First-principles data

Br6 Hg2 Na1 Rb1 (R-3, No. 148), (11-20) facet, 10.7 Å thick film by PBEsol+D3 (remark: doubtful: it includes the strain energy of another functional's geometry) → surface energy 0.27 J/m²
Cs1 Na1 Sb1 (I4/mmm, No. 139), (100) facet, 5.5 Å thick film by r²SCAN → surface energy 0.26 J/m²
Cr1 Mo4 (I4/m, No. 87), (110) facet, 14.6 Å thick film by HISS (remark: doubtful: it includes the strain energy of another functional's geometry) → surface energy 3.85 J/m²
Al1 As2 In1 (P3m1, No. 156), (11-20) facet, 16.6 Å thick film by PET-MAD-S 1.6 (machine-learned potential) → surface energy 0.57 J/m²
Y5Ag (P4/mmm), (110) surface, 7.5 Å film by MS-PBEl (remark: doubtful: it includes the strain energy of another functional's geometry) → surface energy 0.93 J/m²
Mo4 Rh1 V5 (P4/mmm, No. 123), (101) facet, 11.9 Å thick film by r²SCAN → surface energy 3.13 J/m²
Nb1 Pt2 (Immm, No. 71), (100) facet, 5.6 Å thick film by HSE (remark: doubtful: it includes the strain energy of another functional's geometry) → surface energy 2.46 J/m²
K2LiInAs2 (Cmce), (110) surface, 14.8 Å film by r²SCAN → surface energy 0.51 J/m²